Computed values

substitutional Nb on the S site in freestanding 2H-MoS2 monolayer by HSE -> lowest-energy charge state for a mid-gap Fermi level 0.00 e, highest thermodynamically stable charge state 1 e, lowest stable charge state 0.00 e
intralayer W_i in freestanding 1L-WSe2 (2H, biaxial strain ε = −2%) by rev-vdW-DF2 -> lowest-energy charge state for a mid-gap Fermi level 0.00 e
a vacancy of S in free-standing monolayer WS2 (2H) under 4% biaxial tension by rev-vdW-DF2 -> lowest-energy charge state for a mid-gap Fermi level 0.00 e